Computed values

Experiment gives NbSe2 (P63/mmc) a bulk modulus of 41 GPa. 2H-NbSe2 was studied in r2SCAN+rVV10, where its log moment slope with log volume equals 0.96 and its hydrostatic bulk modulus equals 36.2 GPa.
orthorhombic NbNi2Pd3 (space group Cmmm) was studied in r²SCAN, where its absorption of a small sphere in water (400 to 700 nm) equals 9.3 μm²/μm³ and its absorption of a small sphere in water (700 to 1350 nm) equals 3.2 μm²/μm³.